a-GaZnO (Ga:Zn = 5:1), O atom (neighbours Ga at 1.85 Å (which has 4 O), Ga at 1.85 Å (4 O), Ga at 1.89 Å (5 O)), defect-free, melt-quenched sample 8, broadened by 1 eV, energy scale aligned to the experimental peak of ZnO by r2SCAN with half a core hole (remark: such values missed their lab check; a learned potential made the glass) => onset of the O K-edge absorption (where the cross-section reaches 0.25 Mb) 533.53 eV, centroid of the O K-edge absorption (over 528 to 548 eV) 539.51 eV, peak energy of the O K-edge absorption (1st of 3 peaks) 535.7 eV, peak energy of the O K-edge absorption (2nd of 3 peaks) 538.7 eV, peak energy of the O K-edge absorption (3rd of 3 peaks) 542.0 eV
amorphous mixed oxide of indium, gallium and zinc in the atomic proportions 1:2:1, random O atom, pristine by LAK with a full core hole on r2SCAN geometries (remark: such values missed their lab check; a learned potential made the glass) => onset of the O K-edge absorption (where the cross-section reaches 0.25 Mb, with 1 eV broadening, calibrated to ZnO's measured peak, mean over the 7 sites where it's bonded to 2 In and 1 Ga) 531.79 eV, onset of the O K-edge absorption (where the cross-section reaches 0.25 Mb, with 1 eV broadening, calibrated to ZnO's measured peak, mean over the 6 sites where it's bonded to 2 In, 1 Ga and 1 Zn) 532.10 eV, onset of the O K-edge absorption (where the cross-section reaches 0.25 Mb, with 1 eV broadening, calibrated to ZnO's measured peak, mean over the 14 sites where it's bonded to 1 In and 2 Ga) 532.36 eV, onset of the O K-edge absorption (where the cross-section reaches 0.25 Mb, with 1 eV broadening, calibrated to ZnO's measured peak, mean over the 4 sites where it's bonded to 1 In, 2 Ga and 1 Zn) 532.66 eV, onset of the O K-edge absorption (where the cross-section reaches 0.25 Mb, with 1 eV broadening, calibrated to ZnO's measured peak, mean over the 8 sites where it's bonded to 1 In, 1 Ga and 1 Zn) 531.81 eV, onset of the O K-edge absorption (where the cross-section reaches 0.25 Mb, with 1 eV broadening, calibrated to ZnO's measured peak, mean over the 4 sites where it's bonded to 1 In, 1 Ga and 2 Zn) 532.26 eV
amorphous mixed oxide of indium, gallium and zinc in the atomic proportions 1:4:1, hydroxyl's O at interstitial H (charge +1) by LAK with a full core hole on r2SCAN geometries (remark: such values missed their lab check; a learned potential made the glass; some sites include a lasting rearrangement of the glass) => onset of the O K-edge absorption (where the cross-section reaches 0.25 Mb, with 1 eV broadening, calibrated to ZnO's measured peak, mean over 32 sites) 533.81 eV, onset of the O K-edge absorption (where the cross-section reaches 0.25 Mb, with 1 eV broadening, calibrated to ZnO's measured peak, lowest of 32 sites) 532.88 eV, onset of the O K-edge absorption (where the cross-section reaches 0.25 Mb, with 1 eV broadening, calibrated to ZnO's measured peak, highest of 32 sites) 534.49 eV, scatter (1σ) of the onset of the O K-edge absorption (over 32 sites) 0.34 eV, onset of the O K-edge absorption (where the cross-section reaches 0.25 Mb, with 1 eV broadening, calibrated to ZnO's measured peak, mean over the 7 sites where it's bonded to 2 Ga) 534.00 eV, onset of the O K-edge absorption (where the cross-section reaches 0.25 Mb, with 1 eV broadening, calibrated to ZnO's measured peak, mean over the 6 sites where it's bonded to 1 Ga and 1 Zn) 533.91 eV
a-InGaO (In:Ga = 1:5), O atom (neighbours Ga at 1.88 Å (which has 4 O), Ga at 1.91 Å (5 O), Ga at 2.07 Å (5 O)), defect-free, melt-quenched sample 3, broadened by 1 eV, energy scale aligned to the experimental peak of ZnO by r2SCAN with half a core hole (remark: such values missed their lab check; a learned potential made the glass) => onset of the O K-edge absorption (where the cross-section reaches 0.25 Mb) 532.35 eV, centroid of the O K-edge absorption (over 528 to 548 eV) 538.95 eV, peak energy of the O K-edge absorption (1st of 3 peaks) 534.9 eV, peak energy of the O K-edge absorption (2nd of 3 peaks) 539.9 eV, peak energy of the O K-edge absorption (3rd of 3 peaks) 544.8 eV